Calculations on the (100) face of CdSe (cadmium selenide) [F-43m, #216] (18.4 Å slab, relaxed in the 1×1 cell, cut between atomic planes 1.53 Å apart, with Se outermost on one side and Cd on the other, on the side cut with Se outermost, for the Cd atom 1.48 Å below the outermost atom) with r2SCAN (remark: may depend on the slab's thickness) yield an outward displacement from the bulk site of 0.06 Å, a lateral displacement from the bulk site of 0.00 Å, a Bader charge of 0.78 e, a shortest Cd-Se distance of 2.627 Å and an atomic magnetic moment of 0.01 μB.